Simulation summary

InCrGaF₆ [No. 5] / PBEsol / bulk modulus: 31 GPa
Ga₄Al₂As₃Sb₃ [No. 156] / PET-OMAD-S (machine-learned potential) / bulk modulus: 55 GPa